Formula & Case & Method & Remark & Result \\
\hline
(2×1)-reconstructed silicon (100) surface with one bromine atom bonded to each dimer atom & one impact of a neutral 25 eV Ar atom, incident along the normal, on a line that passes 0.93 Å from Br 2.1 Å above the top and 0.70 Å from Si at the top, slab at 0 K, depths below the host's highest atom, negative above it & r²SCAN molecular dynamics & one trajectory, not a mean & slab KE at t = 201.9 fs 7.21 eV; slab KE at t = 495.9 fs 4.89 eV \\
bare (100) face of W & one impact of a neutral 15 eV He atom, target at 0 K, bombarded at normal incidence, line of incidence 0.81 Å from W in the surface plane and 1.67 Å from W 1.5 Å beneath it, depth zero at the highest host atom, negative on the vacuum side & r²SCAN molecular dynamics & one trajectory, not a mean & slab KE at t = 14.1 fs 0.43 eV; slab KE at t = 16.8 fs 0.45 eV; slab KE at t = 22.5 fs 0.48 eV; slab KE at t = 28.5 fs 0.75 eV; slab KE at t = 31.1 fs 0.72 eV; slab KE at t = 36.1 fs 0.65 eV \\